When a neutral selenium vacancy (VSe) (site 1 of 4) in a sheet of Mo₃S₂Se₄ (cell size N_atoms = 27) is calculated with LDA (remark: doubtful), the IP is 5.4 eV. We ran TASK on rhombohedral RbIrTe₂ (space group R-3m) and found that its theoretical bandgap energy is 1.5 eV. When Al substituting for Ga in Ba2Pt5Ga4 (space group Fmmm) (1 in 12) is calculated with GAM (remark: doubtful: it includes the strain energy of another functional's geometry), the energy of substitution is 0.5 eV. We ran LDA on monoclinic HfZrTiPtAu₂Al₃ (space group Pm) (remark: doubtful: it includes the strain energy of another functional's geometry) and found that its mixing enthalpy with respect to Amm2 HfZr₂PtAu₂Al₃ and Amm2 HfTi₂PtAu₂Al₃ is 1.404 meV/atom. We ran r²SCAN on the (100) surface of CaZnGa3 (space group I-4m2) (6.2 Å film) and found that its work function φ is 4.0 eV. When a cadmium-on-gallium substitution (CdGa) (site 2 of 7) in rhombohedral ordered Ga₀.₈₇₅Al₀.₁₂₅P₀.₅As₀.₅ (space group R3m) (x_Cd = 4.76%) is calculated with vdW-DF, the theoretical maximum bandgap in the neighbourhood of the Fermi energy is 0.856 eV and the theoretical HOMO-LUMO gap is 0.000 eV. We ran PBEsol on rhombohedral Zr₂B (11-20) (space group R3m) (7.9 Å thick layer) (remark: doubtful: the cells may differ in a second way, such as a distortion that only some of them made, so their differences needn't come from the stated change) and found that its density of electronic states g(E) within roughly 0.2 eV on either side of the Fermi level is 1.087 states/eV per atom. When a selenium-on-tellurium substitution (SeTe) (site 3 of 7) in monoclinic Cd₂Hg₃Zn₂Te₇ (space group Cm) (on 1 of 21 sublattice sites) is calculated with revPBE0, the theoretical maximum bandgap in the neighbourhood of the Fermi energy is 1.181 eV and the theoretical HOMO-LUMO gap is 1.181 eV. When a lead-on-germanium substitution (PbGe) in monoclinic GeSb₄S₇ (space group P2₁/m) (on 1 of 4 sublattice sites) is calculated with r²SCAN+rVV10, the a-axis length is 11.31 Å, the cell parameter along the b axis is 3.832 Å, the unit-cell parameter c is 14.07 Å, the average distance from the dopant site to its 3 nearest neighbors is 2.872 Å and the ΔV_atom/V_atom is 0.955 %. We ran LDA on hexagonal YCo₃Ir₂ (space group P6/mmm) and found that its net magnetic moment μ is 0.7 Bohr magnetons per atom. When orthorhombic Fe₃Al₂ (010) (space group Fdd2) (12.3 Å thick layer) is calculated with r²SCAN (remark: doubtful: it includes the strain energy of another functional's geometry), the specific surface energy is 1.9 J/m2. When a neutral selenium vacancy (VSe) (site 2 of 8) in trigonal ordered Ta₀.₅Nb₀.₅WSe₄ (space group P3m1) (cell size N_atoms = 36) is calculated with r²SCAN, the density of electronic states g(E) within roughly 0.4 eV on either side of the Fermi level is 0.385 states/eV per atom.